| Formula | Symmetry | System | Functional | Result |
|---|---|---|---|---|
| orthorhombic La3GaO6 | Cmc21 | - | r2SCAN, of the electrons alone, at long wavelengths | refractive index anisotropy (Δn) 0.023; index of refraction (n) 2.008 |
| triclinic LuWO4 | P-1 | - | r2SCAN+U | static dielectric constant ε0 23 |
| cubic tristrontium tungstate | Fm-3m | - | r²SCAN | ε∞ (r2SCAN) 3.93 |
| Nb6MoRu | R-3m | (11-20) surface | r2SCAN+rVV10 | workfunction 4.5 eV |